We ran r²SCAN on the (0001) surface of SiC (P63mc) (4H polytype, 20.1 Å slab, relaxed in the 1×1 cell, cut between atomic planes 1.89 Å apart, with Si outermost on one side and C on the other, on the side cut with Si outermost, for the C atom 0.61 Å below the outermost atom) (remark: may depend on the slab's thickness) and found that its outward relaxation relative to the bulk-terminated position is 0.01 Å, its in-plane displacement from the bulk position is 0.00 Å, its Bader charge is -2.74 e, its d_min(C-Si) is 1.879 Å and its on-site magnetic moment m is 0.09 Bohr magnetons.
We ran CCSD(T)//PBE0-D3(BJ) on the gas-phase reaction AlH(CH3)F → AlF + CH4 (remark: not checked against measurements) and found that its reaction enthalpy at 298 K is 49.4 kJ/mol.
When a Ga atom (with a share of the trapped electrons; neighbours O at 1.92, 1.96, 2.03 and 2.18 Å; nearest metal Ga at 2.48 Å; 4.47 Å from the defect) at interstitial H (charge -1; as a hydroxyl; nearest metals Ga at 2.4 Å, Ga at 2.4 Å, In at 2.5 Å, In at 2.6 Å and Ga at 3.0 Å) in amorphous indium gallium oxide with an atomic In:Ga ratio of 1:5 is calculated with r²SCAN (remark: not checked against measurements; a learned potential made the glass; metals trap two of the electrons, and in HSE06 such forms are almost never as stable as charge +1; without the cell's charged background, about 0.2 eV higher per unit of positive charge; with the core hole its sign may differ), the initial-state ΔBE(Ga 1s) vs. the Ga mean in the defect-free film is 0.18 eV and the initial-state contribution to the Ga 1s binding energy shift, referenced to the same atom with no defect present is -0.29 eV.
When the gas-phase reaction Ge(OMe)4 + H2S → Ge(OMe)3(SH) + MeOH is calculated with CCSD(T)//PBE0-D3(BJ) (remark: not checked against measurements), the reaction enthalpy at 298 K is -2.5 kJ/mol.
We ran PBE0-D3(BJ) on the gas-phase reaction SiMe3(OMe) + NH3 → SiMe2(NH2)(OMe) + CH4 and found that its absolute value of the TS imaginary frequency is 1081 cm-1, its N···H separation in the TS structure for the bond undergoing scission is 1.154 Å, its Si···C separation in the TS structure for the bond undergoing scission is 2.421 Å, its r‡(C···H), forming is 1.570 Å and its r‡(Si···N), forming is 1.866 Å.
When Li on Zn's site in wurtzite ZnO (P63mc) (charge -1, atom: Zn with 4 O at 1.93 to 2.01 Å, 3.2 Å from the defect) is calculated with r²SCAN, the ground-state q_Bader(Zn) is 1.27 e and the Δq_Bader(Zn) relative to the pristine bulk is 0.00 e.
When the O_Ti defect 3.8 Å beneath the Si/Ti-terminated (0001) surface of Ti5Si3 (structural relaxation displaces oxygen from the site) is calculated with rev-vdW-DF2, the z(O) − z(top atoms of clean surface) is -4.46 Å, the off-site displacement of O is 1.38 Å, the shortest O–Si distance is 1.76 Å, the shortest O–Ti distance is 2.04 Å, the O Bader charge is -1.46 e and the greatest distance moved by a host atom is 0.30 Å.
When a 2-atom Ta cluster on hydroxylated α-Al2O3(0001), with 15.3 bridging OH per nm² (unreacted with the surface) is calculated with rev-vdW-DF2 (remark: the same calculation in r2SCAN+rVV10 missed its lab check; rests on an intact structure that is metastable against reacting with the surface), the energy of the heaped or upright form less the flat-lying form is 0.36 eV.
We ran transition-state theory on HSE06-D3(BJ)//r2SCAN+rVV10 on the ligand transfer F* + AlH(CH3)2 → H* + AlF(CH3)2, which hands H to a top Hf atom (originally bonded to 5 F and 3 O) on HfO2(-111) (monoclinic, fluorinated surface, 18.3 F/nm²) (surface unit cell of 1.31 nm²) (remark: r2SCAN+rVV10 missed its lab check on barriers; a lower path may exist; other bonds change too; the products lie above the transition state; the starting site has a lower form; the surface is metastable, as it has a lower form) and found that its base-10 logarithm of the forward rate constant in s⁻¹ at 150 °C, with the adsorbed state as the initial state is 0.0, its base-10 logarithm of the forward rate constant in s⁻¹ at 250 °C, with the adsorbed state as the initial state is 2.4 and its base-10 logarithm of the forward rate constant in s⁻¹ at 350 °C, with the adsorbed state as the initial state is 4.1.
We ran r2SCAN+rVV10//rev-vdW-DF2 on the reaction BBB* → B2* + B* on Ru(10-15) (remark: the same calculation in rev-vdW-DF2 missed its lab check) and found that its forward activation barrier from the adsorbed reactant is 0.58 eV.
When the recoil ejection of F from the surface of F-modified Si(100) (3.4 F atoms/nm² added to the clean p(2×2) buckled-dimer surface) (one trajectory with 6.846 eV imparted along the outward normal to the topmost atom, F, held to the surface by 1 F-Si bond, 1.18 nm² surface cell at 0 K) is calculated with r2SCAN molecular dynamics, the F_restoring on F at t = 6.76 fs is 4.05 eV/Å, the F_restoring on F at t = 14.9 fs is 3.07 eV/Å, the F_restoring on F at t = 25.24 fs is 1.93 eV/Å, the F_restoring on F at t = 36.06 fs is 1.09 eV/Å and the F_restoring on F at t = 51.62 fs is 0.40 eV/Å.
We ran LDA on polar orthorhombic HfO2 (space group 29) with cation-site In at 6.25% and compensating O vacancies on 1.56% of the O sublattice (no applied stress, random alloy modelled by one Hf30In2O63 SQS, single-domain, axis convention: 1 the longest axis, 3 parallel to P on the fluorite-referenced branch) (remark: not checked against measurements) and found that its 33 component of the piezoelectric stress tensor e is -1.26 C/m², its 31 component of the piezoelectric stress tensor e is -1.12 C/m², its 32 component of the piezoelectric stress tensor e is -1.16 C/m², its 15 component of the piezoelectric stress tensor e is -0.07 C/m² and its 24 component of the piezoelectric stress tensor e is 0.67 C/m².
When the gas-phase reaction MoO2Cl2 → MoOCl2 + O is calculated with r2SCAN-D4//PBE0-D3(BJ) (remark: not checked against measurements), the bond dissociation enthalpy at 298 K is 624.8 kJ/mol.
When the Al/Co-terminated CoAl(110) surface with adsorbed CpAl(CH3CH(CH2)CH3)2 is calculated with r2SCAN+rVV10//rev-vdW-DF2 (remark: the same calculation in rev-vdW-DF2 missed its lab check; the slab's lower magnetic state isn't used), the formation energy referenced to the free CpAl(CH3CH(CH2)CH3)2 molecule is -3.52 eV and the reaction energy of formation from solid aluminum, gaseous CH4 and gaseous H2 is 8.75 eV.
We ran GGA-PBEsol on wurtzite AlN alloyed with In at 33.3% of the cation sites ((0001) layer biaxially strained by +3%, one Al32In16N48 quasirandom cell, no configurational averaging) (remark: the same calculation in r2SCAN+rVV10 missed its lab check) and found that its kt^2 is 11.7 %.
We ran PBEsol (partly with r2SCAN force constants) + T-matrix and Boltzmann transport on B(i) in bixbyite In2O3 ([defect] = 1×10²⁰ cm⁻³, q = +3, ignoring scattering from mobile carriers) (remark: the same calculation in r2SCAN missed its lab check on dopants that give free carriers; the defect's scattering is probably a little low) and found that its lattice thermal conductivity κL at 200 K is 13.5 W/mK, its lattice thermal conductivity κL at 400 K is 7.19 W/mK and its lattice thermal conductivity κL at 600 K is 5.15 W/mK.
When the surface reaction CH3C(ads) → CH3(ads) + C(ads) on Ru/Si-terminated, CsCl-structured RuSi(110) is calculated with harmonic transition-state theory on r2SCAN+rVV10//rev-vdW-DF2 (remark: the same calculation in rev-vdW-DF2 missed its lab check on barriers), the base-10 logarithm of the forward reaction rate constant in s⁻¹ at 200 °C is -5.8, the base-10 logarithm of the forward reaction rate constant in s⁻¹ at 300 °C is -2.5, the base-10 logarithm of the forward reaction rate constant in s⁻¹ at 400 °C is -0.2 and the base-10 logarithm of the per-site reverse rate constant in s⁻¹ at 300 °C and unit coverages is 3.6.
We ran r2SCAN with semicore states on an O atom (bonded to 3 Ga and 1 Zn at 1.88 to 2.13 Å) in amorphous oxide with a metal composition of In:Ga:Zn = 1:3:2 (quenched, defect-free, sample ID 4) (remark: such values missed their lab check; a learned potential made the glass) and found that its C_Q(¹⁷O) is 3.58 MHz.
When the reaction Ru(chd)(CO)3 → Ru(chd)(CO)2* + CO (Ru(chd)(CO)3 = tricarbonyl(1,3-cyclohexadiene)ruthenium) on amorphous MoO3 with 4.1 OH/nm² (model of the native oxide on Mo) (1.46 nm² surface unit cell) is calculated with HSE06-D3(BJ)//r2SCAN+rVV10 (remark: r2SCAN+rVV10 missed its lab check on barriers; an electron probably moves on adsorption; from a constrained structure, not a true saddle; one patch of a glass that a learned potential made), the activation barrier from the adsorbed state is 1.09 eV.
When the gas-phase formation of SiH3I and SiH2IN(CH3)2 from SiH3N(CH3)2 and SiH2I2 via ligand exchange is calculated with PW6B95-D3(BJ)//ωB97X-D3(BJ) (remark: not checked against measurements), the enthalpy of reaction at 298 K is -22.0 kJ/mol.
When the etch step (*O)3Hf(OH) + HF(g) → (*O)3HfF + H2O(g) (HF replacing OH; Hf in place of the reacting Si atom) on α-cristobalite SiO2 cut along the (101) plane and hydroxylated to 4.9 Q³ Si–OH groups per nm² (1.63 nm² supercell) is calculated with r2SCAN+rVV10 (remark: this method missed its lab check on barriers; a barrierless path may exist; a higher saddle may lie on the way; the saddle covers only a later part of the step; the saddle covers only part of the step), the reverse barrier height measured from the adsorbed product state is 0.05 eV.
We ran HISS on an O vacancy near the interface of SiO2 on GaN(1-100) (2.2 Å into the amorphous SiO2 from interface 2, at a site bonded to 2 Si) (remark: one site in one model; a metastable level in HSE06; the same calculation in HSE06 missed its lab check) and found that its Fermi level position above the GaN VBM where the stable charge state changes between +2 and +1 is 1.31 eV and its Fermi level position above the GaN VBM where the stable charge state changes between +1 and 0 is 1.34 eV.
When random substitution of iridium by phosphorus in cubic Ir (Fm-3m, #225) (5.8 defects per 100 lattice sites) is calculated with r2SCAN on PBEsol geometries, the density of states at the Fermi level is 0.86 states/(eV atom).
We ran ωB97M-V//PBE0-D3(BJ) on the gas-phase reaction Ta(NtBu)(OtBu)3 → Ta(NtBu)(OtBu)2 + OtBu (remark: not checked against measurements) and found that its bond dissociation enthalpy at 298 K is 487.6 kJ/mol, its Gibbs free energy change of the reaction at 298 K and 1 bar is 419 kJ/mol, its Gibbs free energy change of the reaction at 500 K and 1 bar is 371 kJ/mol and its Gibbs free energy change of the reaction at 700 K and 1 bar is 322 kJ/mol.